PBEsol gives LaNiIn2 (Cmmm) (+0.75% shear strain between [001] and [100]) a density of states within about 0.2 eV of the Fermi energy of 0.710 states/eV per atom, a total energy per atom referenced to zero strain of 0.123 meV atom⁻¹ and a shear stress τ of 0.221 GPa.

PBEsol gives Pt$_2$Si (No. 189) (+3.6% uniaxial strain along [0001]) a density of states within about 0.2 eV of the Fermi energy of 0.218 states/eV per atom.

WC predicts that ordered Ta$_{0.5}$Nb$_{0.5}$C (No. 166) has a density of states within about 0.2 eV of the Fermi energy of 0.337 states/eV per atom and a ⟨v$_F$⟩ of 7.512 10⁵ m/s.

PBEsol gives CsCl-type RuSi (Pm-3m) (-1% uniaxial strain along [110]) (remark: doubtful) a density of states within about 0.2 eV of the Fermi energy of 0.133 states/eV per atom.